When TcTa3Ti (space group I4mm, tetragonal) is calculated with r2SCAN+rVV10, the volumetric mass density is 13.63 g/cm3, the energy above the lowest-energy combination of other phases is 76 meV per atom, the cohesive energy per atom is 7.51 eV/atom and the DOS at the Fermi level is 1.16 per eV per atom.
We ran r2SCAN meta-GGA on Li4CO4 (space group Cmcm, orthorhombic) and found that its E_f is -1.9 eV/atom.
We ran GGA-PBEsol on nickel cobalt sulfide (space group Imma, orthorhombic) and found that its cell volume per atom is 14 Å^3/atom.
We ran HSE06 hybrid DFT on AlBeAgTe3 (space group Cc, monoclinic) and found that its calculated smallest direct band-gap energy E_g,dir is 2.10 eV, its volumetric mass density is 5.27 g/cm3 and its energy above the lowest-energy combination of other phases is 34 meV per atom.
We ran HSEsol on wolframite-type gallium niobate and found that its E_f is -2.5 eV/atom.
When Pd3Pb2S2 (space group C222) is calculated with r2SCAN meta-GGA, the cell volume per atom is 21 Å^3/atom.
When PdLa2H4O2 (space group Cmce, orthorhombic) is calculated with r2SCAN meta-GGA, the E_f is -1.7 eV/atom.
When BiCdLi (space group F-43m, cubic) is calculated with r2SCAN+rVV10, the calculated bandgap energy is 0.0 eV.
When scheelite thorium germanate is calculated with HSE06 hybrid DFT, the calculated smallest direct band-gap energy E_g,dir is 6.13 eV, the volumetric mass density is 8.05 g/cm3 and the energy above the lowest-energy combination of other phases is 18 meV per atom. In the lab, it shows a density of 7.98 g/cm³ (scheelite (α), directly measured density).
We ran r2SCAN+rVV10 on PbAgTeF (space group P4/nmm, tetragonal) and found that its volumetric mass density is 8.64 g/cm3, its energy above the lowest-energy combination of other phases is 18 meV per atom and its cohesive energy per atom is 3.52 eV/atom.
We ran r2SCAN+rVV10 on aluminum arsenite (space group Pnma, orthorhombic) and found that its net spin moment is 0.0 μ_B/atom.
We ran r2SCAN meta-GGA on BaP3 (space group C2/m, monoclinic) and found that its modulus of elasticity in shear is 26 GPa and its modulus of elasticity in tension is 66 GPa.
We ran r2SCAN+U on iron antimonate (space group Pnc2, orthorhombic) and found that its largest atom-resolved magnetic moment is 3.98 μB, its saturation magnetisation μ_0M_s is 0.00 T and its energy by which FM order is favored over the best competing order is -82 meV per magnetic atom.
When Bi2LaI5 (space group P21/m, monoclinic) is calculated with r2SCAN+rVV10, the volumetric mass density is 6.09 g/cm3, the energy above the lowest-energy combination of other phases is 25 meV per atom and the cohesive energy per atom is 3.11 eV/atom.
We ran HSEsol on NaCuSnSe2 (space group P4/nmm) and found that its cell volume per atom is 22 Å^3/atom.
We ran r2SCAN meta-GGA on FeCsOSe (space group Ima2, orthorhombic) and found that its largest atom-resolved magnetic moment is 3.29 μB, its saturation magnetisation μ_0M_s is 0.00 T and its energy by which FM order is favored over the best competing order is -518 meV per magnetic atom.